Computed values

formula, space group, case, theory, remark, result
yttrium tantalate (YTaO4), "I-4m2, no. 119", "(100)-oriented surface, 8.0 Å thick layer", revPBE, -, VBM depth below vacuum 6.21 eV
K2AlF5, P4/mmm, -, PBEsol, -, theoretical width of the largest electronic gap close to EF 6.568 eV; theoretical energy gap between occupied and unoccupied states 6.568 eV
(101)-oriented Cu2BaAs2 surface, "I4/mmm, no. 139", 11.8 Å thick layer, PBEsol, -, DOS within ~0.2 eV of EF 0.445 states/eV per atom
boron arsenide (BAs), -, two-dimensional structure, PBEsol, -, electron affinity 4.21 eV
MgZn4S5, R3m, "(11-20) surface, 3.9 Å film", PBE, -, mean nearest-neighbour (NN) spacing 2.276 Å; extent of the slab's atomic coordinates along the surface normal 2.448 Å; shortest interatomic distance d_min 2.262 Å
Mo3ReSb2S4, "Pm, no. 6", -, PBE, -, Mo–neighbour distance averaged over the 3 closest atoms 2.367 Å; Re–neighbour distance averaged over the 3 closest atoms 2.343 Å
zirconium pentatelluride (ZrTe5), "Cmcm, no. 63", "two-dimensional structure, 1L", PBE+D3(BJ), -, energy of cleavage 0.37 J/m2
(110)-oriented chalcopyrite GaP0.5As0.5 surface, -, 9.8 Å thick layer, HSE06@PBE, -, VBM depth below vacuum 5.50 eV
(0001)-oriented ordered Zr0.25Ti0.75 surface, "P6_3/mmc, no. 194", 7.0 Å thick layer, PBEsol, -, DOS within ~0.2 eV of EF 1.915 states/eV per atom
BaSrZr2O6, Fm-3m, -, RPBE, doubtful, harmonic average of the effective mass of holes over crystal directions 1.325 mₑ
Zn2Cd2S3Te, "P3m1, no. 156", -, PBE, -, C33 102.5 GPa; C44 16.52 GPa; Hill-averaged Poisson ratio 0.333
ordered Zn0.25Cd0.75Te, "P-43m, no. 215", -, PET-OMat-S (machine-learned potential), -, compression modulus 36 GPa